DFT results

r2SCAN+rVV10 predicts that triclinic TiZnSb<sub>2</sub>O<sub>6</sub> [P-1, No. 2] has a density of 5.57 g/cm³, a decomposition energy (negative if stable) of 19 meV/atom and a cohesive energy E<sub>c</sub> of 4.99 eV/atom.